{"formula": "Nb2CAs MAX phase", "sg": "P63/mmc", "case": "-2.4% biaxial strain in the (0001) plane", "xc": "PBEsol", "density of states within about 0.2 eV of the Fermi level [states/eV per atom]": 0.381, "energy relative to the unstrained cell [meV/atom]": 14.82, "mean in-plane stress, positive in tension [GPa]": -6.956}
{"formula": "Ta₂NbMoCo₈", "sg": "P3m1", "case": "+1.6% uniaxial strain along [0001]", "xc": "PET-OMat-S (machine-learned potential)", "volume [Å³/atom]": 12.6}
{"formula": "Co₃Pt₂Ni₃", "sg": "P4mm", "xc": "EAM (force field)", "shear modulus (Hill average) [GPa]": 60.87, "Young's modulus (Hill average) [GPa]": 165.8, "elastic constant C11 [GPa]": 243.4, "elastic constant C12 [GPa]": 179.7, "elastic constant C13 [GPa]": 179.4, "elastic constant C33 [GPa]": 242.3}
{"formula": "SnCdS2", "sg": "P4/mmm", "xc": "rVV10", "density [g/cm³]": 5.271, "mean distance to the nearest neighbour [Å]": 2.852, "lattice constant a [Å]": 4.038, "lattice constant c [Å]": 5.703, "mean distance from the Cd site to its 3 nearest neighbours [Å]": 2.853}